monoclinic Ho3Fe2Ge4 (20-3) surface (C2/m); r2SCAN; surface energy per unit area 1.1 J m⁻²
monoclinic Ni2Co(PO4)2 (P21); PET-OMat corrected by r2SCAN+U, by classical dynamics at 300 K; linear thermal expansion coefficient at 300 K from molecular dynamics with a DFT-corrected potential 10.9 ppm/°C
monoclinic NaAsS2 (P21/c); r2SCAN+rVV10; magnetic moment 0.0 μ_B/atom
tetragonal MgAl2S4 (I-4); r2SCAN, harmonic; lowest Γ-point optical phonon frequency (r2SCAN, negative if imaginary) 132 1/cm; highest Γ-point phonon frequency without LO-TO splitting (r2SCAN) 449 1/cm; ω_min at cell-doubling q-points (r2SCAN, negative if imaginary) 67 1/cm; largest-magnitude imaginary frequency in the r2SCAN phonon spectrum (shown as negative, 0 if none) 0 1/cm; highest r2SCAN phonon frequency 513 1/cm; phonon DOS centroid (r2SCAN) 277 1/cm
Cs2AgAlF6 (Fm-3m); AFQMC on the volume (against r2SCAN); AFQMC volume correction -0.6 %
orthorhombic Sr2GdCu3O7 (Pmmm); r2SCAN+U; formation energy from the elements -2.1 eV atom⁻¹
Ba3SbBO3 (P63/mmc); r2SCAN; magnetic moment 0.0 μ_B/atom
delafossite CuGaO2 (R-3m); derived from r2SCAN and from the RPA on formation and cohesion (on r2SCAN's orbitals); ΔEf(RPA) − ΔEf(DFT) -0.061 eV atom⁻¹
L21 Co2ZnGe; r2SCAN; calculated density 9.22 g/cm³; E_hull (compound itself excluded from the hull) 52 meV per atom; cohesive energy per atom 3.71 eV atom⁻¹; density of states at the Fermi energy 0.34 per eV per atom
orthorhombic BaCo5As3 (Cmcm); r2SCAN; bulk modulus B 87 GPa
rhombohedral Mg4Pd3 (R-3); r2SCAN; elastic shear modulus 33 GPa; elastic modulus 87 GPa
monoclinic Ni2V4O9 (Cc); r2SCAN+U; formation energy from the elements -2.1 eV atom⁻¹